With ωB97M-V/SMD//B3LYP-D4, we obtain for the second transition state in the aqueous cleavage of the Sc-O bond of Sc(OH)2(H2O)-OSc(OH)2(H2O) (a cluster model of Sc2O3) by HF (3 further explicit waters, etchant at 1 mol/L, a path on which the metal first binds the new group; at this point: Sc-O breaks) a Sc-O Wiberg bond order (bond to the leaving group) of 0.07, an IAO-derived charge of the scandium center of 1.42 e and an IAO-derived partial atomic charge on the O being displaced of -0.84 e.